Simulation summary

PBE0-D3(BJ)/SMD//B3LYP-D4 run on aqueous etch step in which acetic acid breaks the Al-N bond of the AlN model cluster Al(OH)2(H2O)-NHAl(OH)2(H2O), explicit solvation by 3 further H2O, 1 mol dm⁻³ etchant, mechanism in which the metal first coordinates the new ligand (remark: this method missed its lab check; no saddle was found, so a constrained structure stands in for it; includes the metal's uptake of water; the metal may hold too few waters; forms with a further bridge, which can be much lower, were left out) finished: G_rel(TS2) at 25 °C (Al–N bond rupture, isolated reactants = 0) = 27.4 kJ/mol
r2SCAN-D4/SMD//B3LYP-D4 run on the aqueous cleavage of the Ge-Ge bond of Ge(OH)-Ge at a corner of a ten-atom cage cut from germanium and capped with H, as on a (111) face (a cluster model of germanium) by water, 3 further explicit waters, in pure water, associative path (remark: this method missed its lab check; no saddle was found, so a constrained structure stands in for it; in ωB97M-V/SMD it lies below a neighboring minimum, so is no barrier from that side) finished: Gibbs energy change from the separated reactants to transition state 2 (Ge–Ge bond scission) at 25 °C = 129.0 kJ/mol
ωB97M-V/SMD//B3LYP-D4 run on Si–Br bond-breaking reaction in water between NH3 and the Si(SiH3)3–Br cluster model of halogen-etched Si, 3 additional explicit H₂O, etchant at 1 mol L⁻¹, associative reaction path (remark: this method missed its lab check; no saddle was found, so a constrained structure stands in for it) finished: G_rel(TS2) at 25 °C (Si–Br bond rupture, isolated reactants = 0) = 21.8 kJ/mol
r2SCAN-D4/SMD//B3LYP-D4 run on hydrolysis of the Si–N bond in the silicon nitride cluster model SiF3-NHSi(OH)3 by water in aqueous solution, associative reaction in pure water with 3 more waters included explicitly (remark: this method missed its lab check; in ωB97M-V/SMD it lies below a neighboring minimum, so is no barrier from that side) finished: free energy of the hydrogen-transfer transition state TS2 with respect to the isolated reactants at 25 °C = -6.7 kJ/mol
ωB97M-V/SMD//B3LYP-D4 run on Si-Ge bond breaking by OH⁻(aq) in SiGe modeled as a Si(GeH3)(OH)2-GeH3 cluster, 2 additional explicit H₂O, etchant at 1 mol L⁻¹, associative reaction path (remark: this method missed its lab check; in ωB97M-V/SMD it lies below a neighboring minimum, so is no barrier from that side) finished: G_rel(TS2) at 25 °C (Si–Ge bond rupture, isolated reactants = 0) = -14.3 kJ/mol
ωB97M-V/SMD//B3LYP-D4 run on reaction in which H3PO4 cleaves the Ti–N bond of Ti(OH)3-NHTi(OH)3, a model fragment of an oxidised titanium nitride surface, in an aqueous medium, explicit solvation by 3 further H2O, 1 mol dm⁻³ etchant, mechanism in which the metal first coordinates the new ligand (remark: this method missed its lab check; no saddle was found, so a constrained structure stands in for it; includes the metal's uptake of water; the metal may hold too few waters; forms with a further bridge, which can be much lower, were left out) finished: ΔG_TS2 (Ti-N breaking + H transfer, T = 25 °C, relative to the free reactants) = -34.3 kJ/mol
r2SCAN-D4/SMD//B3LYP-D4 run on aqueous cleavage of the Sn-O bond of Sn(OH)3-OIn(OH)2(H2O) (a cluster model of an oxide of In, Ga, Zn or Sn, such as IGZO or ITO) by HF with H3O⁺, reactants plus 3 explicit H2O, preformed etchant complex conc. 1 M, incoming group attaches to the metal first (remark: this method missed its lab check; in ωB97M-V/SMD it lies below a neighboring minimum, so is no barrier from that side; includes the metal's uptake of water; the metal may hold too few waters; forms with a further bridge, which can be much lower, were left out) finished: free energy of the second transition state (2 hydrogen transfers) with respect to the isolated reactants at 25 °C = -147.3 kJ/mol
LC-ωPBE-D3(BJ)/SMD//B3LYP-D4 run on aqueous-phase Ge–O bond scission in the cluster model Ge(GeH3)(OH)2–OGeH3 of native GeOx, etchant HF, 3 additional explicit H₂O, etchant at 1 mol L⁻¹, associative reaction path (remark: this method missed its lab check; in ωB97M-V/SMD it lies below a neighboring minimum, so is no barrier from that side) finished: free energy of the second transition state (2 hydrogen transfers) with respect to the isolated reactants at 25 °C = 51.7 kJ/mol, G(TS3, H transfer) − G(isolated reactants) at 25 °C = 48.3 kJ/mol
PBE0-D3(BJ)/SMD//B3LYP-D4 run on SiH-Si + OH⁻ reaction in water (Si–Si cleavage, (111)-like corner of the H-capped Si10 cage), 3 additional explicit H₂O, etchant at 1 mol L⁻¹, associative reaction path (remark: this method missed its lab check; no saddle was found, so a constrained structure stands in for it; in ωB97M-V/SMD it lies below a neighboring minimum, so is no barrier from that side) finished: Gibbs energy change from the separated reactants to transition state 2 (Si–Si bond scission) at 25 °C = 30.9 kJ/mol
ωB97M-V/C-PCM//B3LYP-D4 run on B(OH)2-OSi(OH)3 + HF2⁻ reaction in water (B–O cleavage, borosilicate glass cluster model), 6 additional explicit H₂O, etchant at 1 mol L⁻¹, associative reaction path (remark: this method missed its lab check; in ωB97M-V/SMD it lies below a neighboring minimum, so is no barrier from that side) finished: free energy of the hydrogen-transfer transition state TS2 with respect to the isolated reactants at 25 °C = 9.0 kJ/mol
ωB97M-V/SMD//B3LYP-D4 run on reaction of the SiGe model cluster Si(GeH3)2(OH)-GeH3 with OH⁻ and N(CH3)4⁺ in water that breaks the Si–Ge bond, 3 more waters included explicitly, 1 mol dm⁻³ etchant with its components already associated, proceeds associatively (remark: this method missed its lab check; in ωB97M-V/SMD it lies below a neighboring minimum, so is no barrier from that side; the vibrations don't confirm a saddle) finished: G_rel(TS2) at 25 °C (Si–Ge bond rupture, isolated reactants = 0) = -5.3 kJ/mol
ωB97M-V/C-PCM//B3LYP-D4 run on H2O2-mediated Hf–O bond scission in the HfO2 model cluster Hf(OH)3-OHf(OH)3 in water without cleavage of the etchant's O–O bond, explicit solvation by 3 further H2O, 1 mol dm⁻³ etchant, mechanism in which the metal first coordinates the new ligand (remark: this method missed its lab check; in ωB97M-V/SMD it lies below a neighboring minimum, so is no barrier from that side; includes the metal's uptake of water; the metal may hold too few waters; forms with a further bridge, which can be much lower, were left out) finished: free energy of the hydrogen-transfer transition state TS2 with respect to the isolated reactants at 25 °C = -152.5 kJ/mol, G(TS3, H transfer) − G(isolated reactants) at 25 °C = -168.2 kJ/mol